Calculated properties

Formula & Symmetry & Case & Functional & Calculated band-gap energy [eV] & measured \\
\hline
2H-silicon carbide & - & uniaxial strain ε = -3% along [1-100] & HSE06@PBE & 2.92 & unstrained SiC (2H, P63mc): band gap 3.2 eV \\
InGaAlP3 & Imm2 & +2% biaxial strain in the (001) plane & PBE0@PBE & 2.60 & - \\
chromium trioxide (CrO$_{3}$) & Ama2 & under biaxial strain of -1.2% in the (001) plane & HSE & 3.33 & unstrained CrO3 (Ama2): optical gap 2.0 eV (crystalline) \\
TiRuO$_{3}$ & Cc & - & r2SCANh & 1.66 & - \\
InGaS2 & P-3m1 & on the lattice of InGaSe2 & DFT-LDA & 0.27 & - \\
ordered CoGe$_{0.25}$Si$_{0.75}$ & R3 & - & SCAN & 0.00 & - \\
ScAlSi$_{2}$O$_{7}$ & C2 & under biaxial strain of +1.5% in the (100) plane & GGA-PBE & 4.57 & - \\
TaWSe$_{4}$ & Pmmn & uniaxial strain ε = +2% along [001] & LAK & 0.00 & - \\
HfNbNO$_{3}$ & P2$_{1}$ & -1.5% biaxial strain parallel to (001), zero out-of-plane strain & r²SCAN & 2.96 & - \\
ZrTa$_{2}$ & I4/mmm & uniaxial strain ε = -3% along [001] & GGA-PBE & 0.00 & - \\
titanium orthosilicate (TiSiO$_{4}$) & F-43m & - & HSE & 5.87 & - \\
Cs$_{3}$Ag$_{3}$Bi$_{2}$ & P-6m2 & - & HSE & 0.00 & - \\
W2MoS9 & Cmmm & at 2 GPa & GFN1-xTB (tight binding) & 0.00 & - \\
ordered Hf$_{0.25}$Zr$_{0.5}$Ti$_{0.25}$O$_{2}$ & P2 & - & GW (G0W0 from PBE) & 4.72 & - \\
FeCoPtNi & Pmmm & at 1.5 GPa & GGA-PBE & 0.00 & - \\
Ru$_{5}$Rh & C2/m & under biaxial strain of +2.4% in the (001) plane & r²SCAN & 0.00 & - \\